{"compound": "MnO₆Sn₂", "space_group": "Pbcn, #60", "method": "r2SCAN+U", "ρ_calc [g/cm3]": 6.57, "energy above the convex hull of competing phases [meV/atom]": 43}
{"compound": "CaSbZr", "space_group": "P4/nmm, #129", "method": "r²SCAN", "ρ_calc [g/cm3]": 5.23, "energy above the convex hull of competing phases [meV/atom]": 17, "cohesive energy E_c [eV per atom]": 4.35, "DOS at the Fermi level [per eV per atom]": 0.27}
{"compound": "CaZn2N2", "space_group": "P-3m1", "method": "r²SCAN", "compression modulus [GPa]": 135}
{"compound": "Mg₂NiO₆W", "space_group": "R3, #146", "method": "r2SCAN+U+rVV10", "lowest optical phonon frequency [cm-1]": 183}
{"compound": "Ba₅O₁₀Ta₂", "space_group": "Cmc2₁, #36", "method": "r2SCANh", "enthalpy of formation [eV per atom]": -3.2}
{"compound": "Cl₄MgTl₂", "space_group": "Cmce, #64", "method": "HSE", "computed smallest valence-to-conduction band separation at the same k-point [eV]": 5.00, "computed band gap with SOC [eV]": 4.56}
{"compound": "MoN₃Y(221̄)", "space_group": "C2/c, #15", "method": "r²SCAN", "surface formation energy [J/m^2]": 1.3}
{"compound": "Ca3MgSe4", "space_group": "P4/mmm", "method": "DD-RSH-CAM", "computed electronic band gap from the dielectric-dependent range-separated hybrid DD-RSH-CAM [eV]": 3.53}